Calculated properties

At the r²SCAN level, LiRhH3 in Pm-3m shows a magnetic moment of 0.0 μ_B/atom.

At the BEEF-vdW level, ScGa in P4/mmm shows a magnetic moment of 0.0 μ_B/atom.